At the PBEsol ΔSCF on r2SCAN+rVV10 geometries level, a surface Rh atom (bonded to 9 Rh, and to Cl and Si of the adsorbate; 0.1 Å above the adsorbate-free surface's top heavy atom; one of 2 alike) beside reacted Si2Cl6 (split into 2 × Cl2Si (on Rh) and 2 × Cl (on Rh)) on pristine rhodium (111) substrate (surface concentration Γ = 1.01 nm⁻²) (remark: its lab check passed, but had no case like this; other products may be lower) shows a Rh 3d5/2 core-level binding energy (CLBE, Fermi-level reference, aligned to one measured peak) of 306.89 eV and an E<sub>B</sub>(Rh 3d5/2) − E<sub>B</sub>(substrate Rh 3d5/2) of -0.33 eV.

According to DD-r2SCAN, an Al<sub>Hf</sub> center in monoclinic hafnium(IV) oxide (net spin moment: 2 μB for charge +1, 1 μB for charge 0) (remark: the same atoms are lower as another defect) has a mass-weighted lattice relaxation ΔQ between the +1 and 0 charge states of 3.05 amu^½ Å and a largest atomic displacement between the +1 and 0 charge states of 0.13 Å.

At the RPBE ΔSCF on r2SCAN+rVV10 geometries level, a C atom (in C6H18HfN3; bonded to 3 H and N; C-N 1.45 Å) of the adsorbed product of the step Hf(NMe2)4 → Hf(NMe2)3* + NMe2* on pristine molybdenum (110) substrate (surface concentration Γ = 0.89 nm⁻²) (remark: its lab check passed, but had no case like this; the product may have lower forms; the hole is probably overscreened in this small cell; a charge-transfer final state, so the main line may lie higher) shows a C 1s core-level binding energy (CLBE, Fermi-level reference, aligned to one measured peak) of 285.86 eV.

At the optB88-vdW//rev-vdW-DF2 level, CHCHCHC adsorbed on Si-terminated ZrSi2(021) (axes c < a < b) (remark: the same calculation in rev-vdW-DF2 missed its lab check) shows an E<sub>f</sub> (vs. CH<sub>4</sub>(g), H<sub>2</sub>(g)) of 4.22 eV.

At the PBEsol ΔSCF on HSE06 geometries level, an O atom (bonded to 1 Ga at 1.91 Å, 1 In at 2.16 Å and 1 Hf at 2.27 Å; 2.9 Å from the defect's centre; 2.1 Å into the amorphous In3GaZn2O8 from the interface) at N on O's site with added H (charge 0; 2.4 Å into the amorphous In3GaZn2O8 from the interface) in a stack of amorphous HfO2 on amorphous In3GaZn2O8 (remark: atoms' shifts narrowly missed their lab check; one small model of the interface; a lower structure may be missing) shows a core-level shift (CLS) of O 1s from its mean binding energy inside the pristine (defect-free) amorphous In<sub>3</sub>GaZn<sub>2</sub>O<sub>8</sub> of -0.17 eV, an initial-state contribution to the O 1s core-level shift relative to the mean line position inside defect-free amorphous In<sub>3</sub>GaZn<sub>2</sub>O<sub>8</sub> of -0.05 eV and a final-state term in ΔE<sub>B</sub>(O 1s), taking the interior mean of the defect-free amorphous In<sub>3</sub>GaZn<sub>2</sub>O<sub>8</sub> as zero of -0.12 eV.

According to ωB97X-D3(BJ), gaseous PtH(CH3)2(NH2)(cod) (cod: 1,5-cyclooctadiene) has a molecular dipole moment of 3.29 D.

At the r2SCAN+rVV10 level, bis(2,4-dimethylpentadienyl)ruthenium adsorbed on a full inhibitor layer of acetic acid (bound by AcOH + OH* → C2H3O2* + H2O; 3.4 per nm²), less one molecule per cell, on amorphous SiO<sub>2</sub> with 4.1 OH per 100 Å² of surface (lateral cell area: 1.45 nm²) (remark: not checked against measurements; one patch of a glass that a learned potential made; the slab has a lower form) shows an adsorption energy for molecular (undissociated) adsorption, negative if favourable of -0.77 eV.

According to B2GP-PLYP-D3(BJ)//ωB97X-D3(BJ), the gas-phase dissociation Rh(SiH3)(CO)4 → Rh(CO)4 + SiH3 (remark: not checked against measurements) has a BDE at 0 K of 2.94 eV.